1. La2BiSbTe2 (space group P-4m2), Pb substituting for Bi, 1 in 4: HSE06 theoretical gap between filled and empty levels 0.000 eV
2. MgSiO3 post-perovskite, C-on-O substitution (C(O)) (site 2 of 2), 1 out of 36: HISS theoretical gap between filled and empty levels 4.320 eV
3. In5Al2As7 (space group I-4m2, #119), neutral As-on-In antisite (As(In)) (site 1 of 3), calculated in a cell of 28 atoms: optB86b-vdW theoretical gap between filled and empty levels 0.124 eV
4. Pb4SnS5 (space group R-3m), Ga substituting for Pb (site 3 of 4), 6.25% Ga: AM05 theoretical gap between filled and empty levels 0.000 eV
5. LaAlSe3 (space group C2/m, #12), As-on-Se substitution (As(Se)) (next to 2 Al), 1 out of 18: HSE06 theoretical gap between filled and empty levels 0.956 eV, net spin moment of the cell 1 μB, largest spin moment on one atom 0.311 μB
6. Ag3NbSe2Te2 (space group Cmm2), Zn substituting for Ag (site 2 of 2), 1 in 12: revPBE0 theoretical gap between filled and empty levels 1.202 eV, net spin moment of the cell 1 μB, largest spin moment on one atom 0.395 μB
7. K2NaInBr4 (space group P2/m), Pb substituting for Na, 1 in 4: DD-r²SCANH theoretical gap between filled and empty levels 2.685 eV, net spin moment of the cell 1 μB, largest spin moment on one atom 0.424 μB
8. Ga3AlAs2Sb2 (space group P1), neutral Ga-on-As antisite (next to 1 Al and 3 Ga), 32-atom cell: r2SCAN (remark: doubtful: the moment doesn't fit the electron count, so bands are partly filled on this k-mesh) theoretical gap between filled and empty levels 0.000 eV